Computed values

GeMo2Si5W (space group Cm) | r2SCAN meta-GGA | average W-site bond length (10 nearest neighbors) 2.630 angstrom
TaNbWSi6 (space group P2) | DFT (PBE) | average W-site bond length (10 nearest neighbors) 2.684 angstrom